First-principles data

amorphous InGaZnO4 of low density (4.75 g/cm³), O atom (bonded to 1 In and 2 Zn at 1.86 to 2.05 Å), defect-free, quenched sample 1
functional: r2SCAN with semicore states
remark: such values missed their lab check; a learned potential made the glass
quadrupole coupling C_Q of ¹⁷O: 4.20 MHz

the aqueous conversion of [Zn(C3H2O4)2(H2O)]²⁻ (trigonal bipyramidal, singlet, ligand bound by 4 carboxyl O) to [Zn(C3H2O4)2(H2O)2]²⁻ (trigonal bipyramidal, singlet, ligand bound by 3 carboxyl O), balanced by liquid water; ligand, in any protonation state: malonate
functional: LC-ωPBE-D3(BJ)/SMD//B3LYP-D4 with no outer waters
remark: not checked against measurements
standard Gibbs energy change at 25 °C: 22.4 kJ/mol

RhAl (space group Pm-3m), free-standing 1.55 nm diameter [111] nanowire, 74 atoms per repeat, as Al37Rh37
functional: DFT-r2SCAN
remark: a slightly lower magnetic state may exist
density of states at the Fermi level: 0.530 states/(eV atom)

amorphous SiO2 with 4.1 Si-CH3 per nm², C atom (in a molecule with no bond to the surface; bonded to 3 H and C; one of 3 alike) of intact adsorbed GaEt3, coverage 0.69 per nm²
functional: r2SCAN+rVV10
remark: one small patch, and a learned potential made the glass
shortest bond length C-H: 1.09 Å
longest bond length C-H: 1.10 Å
bond length C-C: 1.53 Å
height above the adsorbate-free surface's top heavy atom: 1.4 Å

monoclinic hafnia, Si at the Hf position, charge state 0, C1 symmetry
functional: RPBE at r2SCAN's lattice
mean distance from Si to 3 O neighbours (for the defect's Si): 1.690 Å

non-crystalline In–Ga–Zn oxide with [In]:[Ga]:[Zn] = 1:2:1, O atom (bonded to 3 Ga; 2.49 Å from the defect) at interstitial H (charge -1; as a hydroxyl; nearest metals Ga at 2.5 Å, Ga at 2.6 Å, Ga at 2.9 Å, Ga at 3.0 Å and Zn at 3.2 Å)
functional: HSE06 on r2SCAN geometries
remark: such values missed their lab check; a learned potential made the glass; metals trap two of the electrons, and in HSE06 such forms are almost never as stable as charge +1
quadrupole coupling C_Q of ¹⁷O: 5.48 MHz

the gas-phase reaction Al(C2H5)2(acac) → Al(CH3C(O)CHC(CH2)O)(C2H5) + C2H6, acac: acetylacetonate
functional: optB88-vdW//PBE0-D3(BJ)
remark: not checked against measurements
reaction enthalpy at 298 K: 90.4 kJ/mol

anatase TiO2(001) bearing 4.7 terminal OH groups per nm², after uptake of 4.7 HCl per nm², removal of one surface atom as TiCl4(g), 1.28 nm^2 surface supercell
functional: rev-vdW-DF2//r2SCAN+rVV10
remark: not checked against measurements; an upper bound
removal energy (at the easiest site found, with any ligands taken from the surface): 3.73 eV

lone vanadium (V) atom on free-standing monolayer h-BN with a six-atom vacancy (one ring) singly H-terminated at each of 6 rim atoms
functional: rev-vdW-DF2 on r2SCAN+rVV10 geometries
remark: the same calculation in r2SCAN+rVV10 missed its lab check
binding energy (at its deepest site, against the free atom, positive if bound): 0.78 eV
energy relative to the free atom (at the transition state for passing through): -0.23 eV
energy relative to an adatom on the pristine sheet (at its deepest site): -0.01 eV
energy relative to an adatom on the pristine sheet (at the transition state for passing through): 0.54 eV

the reaction ZnCl* + H* → Zn* + HCl* on W(110)
functional: harmonic transition-state theory on optB88-vdW//rev-vdW-DF2
remark: the same calculation in rev-vdW-DF2 missed its lab check on barriers; no saddle was found on the path
log10 of the forward rate constant in s⁻¹ (200 °C, per site at unit coverages): -7.8
log10 of the forward rate constant in s⁻¹ (300 °C, per site at unit coverages): -3.6
log10 of the forward rate constant in s⁻¹ (400 °C, per site at unit coverages): -0.6
log10 of the backward rate constant in s⁻¹ (300 °C, per site at unit coverages): 11.6

gallium(III) arsenide, N interstitial, charge 0, spin 1/2, about C2v symmetry, nucleus: As with 4 Ga at 2.47 to 2.56 Å, 3.88 Å from the atom with the most spin, mean of 2 alike
functional: DD-PBE0 on HSE06 geometries
quadrupole coupling eQVzz/h of ⁷⁵As: 9.36 MHz
net spin on the atom (in its Voronoi cell): 0.011 electrons

iPrOH adsorbed on Mo(110), with half a layer of O in threefold hollows (2×1), not dissociated, surface concentration 0.89E14 cm-2
functional: rev-vdW-DF2
remark: not checked against measurements
adsorption energy (negative if bound): -1.04 eV

beta-silicon nitride (space group P63/m, no. 176), C at the Si position paired with B at the Si position, charge 0, C1 symmetry, local vibrational mode: the highest of 5, mainly a stretch of N-C
functional: DFT-r2SCAN
share of the mode's kinetic energy (on the defect's C): 0.60
share of the mode's kinetic energy (on an N 1.34 Å from the defect's C): 0.31
angle of the motion from the c axis (for the defect's C): 85 degrees

O-covered hcp Ru(10-11), 7.6 O atoms nm⁻², random deposition followed by annealing, mean of 2 samples, cut with its top layer 0.34 Å above the next, 105 Å² surface cell
functional: DFT-r2SCAN
remark: not checked against measurements
fraction of reflected electrons that keep their in-plane wavevector: 0.29
fraction of electrons reflected into another band: 0.65

H2O* + O* → 2 OH* on the Cu(111) surface
functional: r2SCAN+rVV10//rev-vdW-DF2
remark: the same calculation in rev-vdW-DF2 missed its lab check; a lower minimum lies just before the saddle; the top lies below the separated reactants or products
activation barrier from the separately adsorbed reactants: -0.10 eV

the reaction Al(CH3CH(CH2)CH3)2(Me-amd)* → Al(CH3CH(CH2)CH3)(Me-amd)* + CH3CH(CH2)CH3* on Al/Ni-terminated NiAl(110), Me-amd: N,N'-dimethylacetamidinate
functional: optB88-vdW//rev-vdW-DF2
remark: the same calculation in rev-vdW-DF2 missed its lab check
activation barrier from the adsorbed reactant: 0.30 eV
energy of the transition state relative to the gas-phase reactant: -1.36 eV

gas-phase reaction W(CO)5(CNMe) → W(CO)4(CNMe) + CO, CNMe: methyl isocyanide
functional: PBE0-D3(BJ)
remark: this method missed its lab check
bond dissociation enthalpy at 298 K: 198.0 kJ/mol
reaction entropy at 298 K and 1 bar: 181 J/(mol K)

amorphous In-Zn oxide (In:Zn = 1:3), O atom (neighbours Zn at 1.95 Å (which has 4 O), Zn at 1.99 Å (5 O), Zn at 2.05 Å (4 O), In at 2.31 Å (5 O); H at 2.22 Å; 2.22 Å from the defect) at interstitial H (charge 0; as H on metal; nearest metals Zn at 1.8 Å, Zn at 2.0 Å, In at 2.3 Å, In at 3.0 Å and Zn at 3.1 Å)
functional: DFT-r2SCAN
remark: a learned potential made the glass; the structure isn't a minimum in HSE06; this form is never the stable one in HSE06
net s spin on the atom (in its PAW sphere): 0.006 electrons
net p spin on the atom (in its PAW sphere): 0.138 electrons

bcc vanadium
functional: PBEsol + Boltzmann transport
remark: the phonons aren't converged; the mean free path is too short for Boltzmann transport to be reliable
electron mean free path at 295 K, as ρλ over the phonon-limited resistivity: 1.46 nm
current-weighted electron mean free path at 295 K: 1.68 nm

non-crystalline In–Ga–Zn oxide with [In]:[Ga]:[Zn] = 2:1:1, O atom (of a hydroxyl; neighbours Ga at 1.87 Å (which has 4 O), In at 2.15 Å (4 O); H at 1.007 Å; 1.01 Å from the defect) at an O vacancy holding two H (charge +2; as one H on metal and a hydroxyl; the missing O was bonded to 1 In, 1 Ga and 2 Zn; nearest metals In at 1.8 Å, Zn at 2.0 Å, Zn at 2.2 Å, Ga at 2.4 Å and Zn at 3.6 Å)
functional: r2SCAN ΔSCF
remark: a learned potential made the glass; without the cell's charged background, about 0.2 eV higher per unit of positive charge
core-level O 1s binding-energy shift (relative to its element's mean in the defect-free film): 2.04 eV

second transition structure along the aqueous reaction pathway for F⁻-mediated Zr–O scission in ZrO2 modeled as a Zr(OH)2F-OZr(OH)3 cluster, 3 further explicit waters, etchant at 1 mol/L, a path on which the metal first binds the new group; at this point: Zr-O breaks
functional: B3LYP-D4/C-PCM
Zr-O distance (bond to the leaving group): 3.286 Å
magnitude of the imaginary frequency: 54 cm-1

anion fragmentation (V(OH)2⁻ → V(OH) + OH⁻, gas phase)
functional: ωB97M-V//ωB97X-D3(BJ)
remark: not checked against measurements; a ground state's spin is unsure; spin-contaminated
dissociation energy at 0 K: 3.72 eV

the product complex of the gas-phase protolysis IrF6 + (CH3)3CNH2 → Ir((CH3)3CNH)F5 + HF, quartet
functional: ωB97X-D3(BJ)
Ir-F distance (bond that the reaction breaks): 3.57 Å
Ir-F Mayer bond order (bond that the reaction breaks): 0.00
H-N distance (bond that the reaction breaks): 2.74 Å
H-N Mayer bond order (bond that the reaction breaks): 0.00
Ir-N distance (bond that the reaction forms): 2.00 Å
Ir-N Mayer bond order (bond that the reaction forms): 0.78

cubic Laves phase HfW2, r2SCAN-optimized geometry
functional: DFT-HSE06
product ρλ of resistivity and mean free path (constant mean free path): 17.6 ×10⁻¹⁶ Ω m²